Crystal, Symmetry, System, Method, Density of states within about 0.4 eV of the Fermi level [states/eV per atom]
In₂NAs, #160, -, DFT (LDA), 0.194
H-phase Ti₂AlC, -, "Ge_Al defect, 12.5% Ge substitution", DFT (r2SCAN), 0.353
LaNiSi, I41md, under -1.5% of biaxial strain in the (001) plane (on the ordered crystal's own axes), DFT (PBEsol), 0.790
hexagonal vanadium diboride, -, -, DFT (r2SCAN), 0.371
hcp copper, -, -, RPBE+D3, 0.315
TiP-type zirconium monoarsenide, -, -, DFT (PBE), 0.357
PtNi₃Si₄, #99, "Co_Ni defect (site 2 of 3), 16.7% Co substitution", DFT (PBE), 0.227
ordered W₀.₅Mo₀.₅Se₀.₇₅Te₁.₂₅, #6, "As_Te defect (site 3 of 5), substituted fraction x = 1/10", r2SCAN+D3(BJ), 0.285